Simulation summary

Task: estimate the DFT (r2SCAN) result for C_{i} in baddeleyite-type HfO2 (spin state with total moment 0 μB for defect charge +4 and 1 μB for defect charge +3, metastable form of the defect at charge +3) (remark: one charge is never the lowest (negative U); such values missed their lab check).
Answer: Franck–Condon relaxation energy in charge state +4 after a vertical transition from charge state +3 1.15 eV, Huang-Rhys parameter for charge state +4, from the relaxed geometry of charge state +3 35, effective harmonic phonon energy of the q = +4 potential energy curve in the +4/+3 configuration coordinate diagram 28 meV and effective harmonic phonon energy of the q = +3 potential energy curve in the +4/+3 configuration coordinate diagram 26 meV